| Formula | Space group | Method | Remark | Result |
|---|---|---|---|---|
| ScTi2N3 | Immm | HSE06 | - | calculated band gap 0.00 eV |
| Mg2RhIn | P63/mmc | r2SCAN | metallic, and in good metals electrons carry most of the heat | bulk over shear modulus 3.30; longitudinal sound speed 4.52 km/s; transverse sound speed 2.10 km/s; mean sound speed 2.37 km/s; Debye temperature 263 K; minimum lattice thermal conductivity 0.68 W/(m K) |